a-SiO₂ (4.1 OH/nm²), reaction O-[C3H9Si]* + MoO2Cl2 → O-MoOCl2(O[C3H9Si])* at a full inhibitor layer of hexamethyldisilazane (bound by SiMe3(NHSiMe3) + H* → SiC3H9* + SiC3H11N; 2.8 per nm²), 1.45 nm² cell; optB88-vdW//r²SCAN+rVV10 (remark: not checked against measurements; one patch of a glass that a learned potential made; the slab has a lower form); transition-state energy referenced to the reactants at infinite separation 0.95 eV; activation energy from the adsorbed state 1.50 eV; reaction energy before product desorption, relative to the separated reactants -0.41 eV